PBE0-D3(BJ) on r2SCAN+rVV10 geometries run on amorphous Si4O5N2, reaction Si-N + H2O → Si-OH + H-N of one molecule with one Si-N bond, at one 1.73 Å bond picked as typical, with the attacked Si bonded to 2 O and 2 N, and the leaving N to 3 Si at angles of 131° and 131° to the bond (remark: a learned potential made the glass; the attacked bond doesn't fully break; a higher saddle may lie on the way) finished: calculated gap of the cell at Γ (at the transition state) = 5.92 eV
PBE0-D3(BJ) on r2SCAN+rVV10 geometries run on SiBCN (amorphous, 8 at% H, model formula Si₂₈B₂₄N₅₄C₈H₁₀), reaction Si-N + H2 → Si-H + H-N of one molecule with one Si-N bond, one representative bond of length 1.77 Å between the attacked Si (bound to 4 N) and the departing N (bound to 1 B and 2 Si, at 110° and 130° to the bond) (remark: the glass is a bond-switching model; this glass's gap and easiest reactions may be those of defects; the highest of 2 saddles; the attacked bond doesn't fully break) finished: calculated gap of the cell at Γ (at the transition state) = 3.89 eV
r2SCAN+rVV10 run on porous methylated silica glass (SiCOH) containing two CH3 groups per three Si (modeled by Si₂₇C₁₈O₄₅H₅₄), reaction Si-CH3 + HF → Si-F + CH4 of one molecule with one Si-CH3 bond, at one 1.84 Å bond picked for a low transition state, with the attacked Si bonded to O at 1.62, O at 1.62, O at 1.63 and C at 1.84 Å, and the leaving C to H at 1.09, H at 1.09, H at 1.10 and Si at 1.84 Å at angles of 110°, 111° and 111° to the bond (remark: the glass is a bond-switching model) finished: calculated gap of the cell at Γ (before the molecule comes) = 6.22 eV, calculated gap of the cell at Γ (with the molecule beside it, before it reacts) = 6.25 eV, calculated gap of the cell at Γ (at the transition state) = 6.14 eV, calculated gap of the cell at Γ (in the product) = 6.30 eV
PBE0-D3(BJ) on r2SCAN+rVV10 geometries run on amorphous Si3N4, reaction Si-N + NH3 → Si-NH2 + H-N of one molecule with one Si-N bond, at one 1.74 Å bond picked as typical, with the attacked Si bonded to 4 N, and the leaving N to 3 Si at angles of 109° and 130° to the bond (remark: a learned potential made the glass; the attacked bond doesn't fully break; a higher saddle may lie on the way) finished: calculated gap of the cell at Γ (at the transition state) = 4.92 eV
PBE0-D3(BJ) on r2SCAN+rVV10 geometries run on non-crystalline CaMgSi₂O₆, reaction Si-O + H2O → Si-OH + H-O of one molecule with one Si-O bond, at a representative 1.59 Å Si–O bond, with the attacked Si coordinated by 4 O, and the leaving O by 1 Si and 2 Ca at 129° and 130° to that bond (remark: a learned potential made the glass) finished: calculated gap of the cell at Γ (before the molecule comes) = 6.69 eV, calculated gap of the cell at Γ (with the molecule beside it, before it reacts) = 6.64 eV
r2SCAN+rVV10 run on amorphous Si₃₆N₂₂C₂₈H₅₄ (SiCN:H, [H] = 39 at.%), reaction Si-H + H2O → Si-OH + H2 of one molecule with one Si-H bond, reaction at Si having 1 Si–H, 1 Si–N and 2 Si–C bonds, cleaving a representative 1.5 Å bond to H that is coordinated to 1 Si (remark: the glass is a bond-switching model) finished: calculated gap of the cell at Γ (before the molecule comes) = 3.94 eV, calculated gap of the cell at Γ (with the molecule beside it, before it reacts) = 3.93 eV, calculated gap of the cell at Γ (at the transition state) = 3.95 eV, calculated gap of the cell at Γ (in the product) = 3.96 eV
r2SCAN+rVV10 run on hydrogenated amorphous silicon carbonitride (SiCN:H) with 21% H (modelled as Si46N32C26H28), reaction Si-C + H2O → Si-OH + H-C of one molecule with one Si-C bond, at one 1.92 Å bond picked for a low transition state, with the attacked Si bonded to 2 N and 2 C, and the leaving C to 1 H and 3 Si at angles of 84°, 111° and 113° to the bond (remark: the glass is a bond-switching model; this glass's gap and easiest reactions may be those of defects; the highest of 2 saddles; a higher saddle may lie on the way) finished: calculated gap of the cell at Γ (at the transition state) = 1.39 eV
PBE0-D3(BJ) on r2SCAN+rVV10 geometries run on amorphous ZrO2, reaction Zr-O + NH3 → Zr-NH2 + H-O of one molecule with one Zr-O bond, at one 2.03 Å bond picked for a low transition state, with the attacked Zr bonded to 7 O, and the leaving O to 3 Zr at angles of 106° and 110° to the bond (remark: a learned potential made the glass) finished: calculated gap of the cell at Γ (before the molecule comes) = 5.81 eV, calculated gap of the cell at Γ (with the molecule beside it, before it reacts) = 5.81 eV